First-principles data

Mg2SeS (P-4m2, tetragonal), ε = -3% along [100], all other strain components zero by HSE06 hybrid DFT (remark: doubtful) => directionally averaged hole effective mass (harmonic mean) 0.604 m_e